Computed values

* TaSe5 (space group Cmcm, orthorhombic), +1% biaxial strain in the (100) plane: mBEEF DOS within ~0.4 eV of EF 0.310 states/eV per atom
* SmAu2Ge2 (space group I4/mmm, tetragonal): PBEsol+SOC calculated bandgap 0.00 eV
* Ag4Cu5Al3 (space group P3m1): HSE06 hybrid DFT mean atomic volume 14.6 Å^3/atom
* H4Hg2N2BrCl (space group Pmm2, orthorhombic), -2.4% biaxial strain in the (001) plane: DD-r²SCANH calculated direct band gap 4.689 eV